We ran B3LYP-D4/C-PCM with 12 explicit outer waters on [Sr(C3H2O4)(H2O)7](aq) (square antiprismatic, singlet, ligand bound by 1 carboxyl O; ligand, in any protonation state: malonate) and found that its average distance from strontium to the coordinated carboxyl oxygen is 2.541 Å, its mean Sr–O(water) bond distance is 2.669 Å, its number of solute–outer water hydrogen bonds with the solute as donor is 10 and its number of hydrogen bonds accepted from outer-sphere water molecules is 8.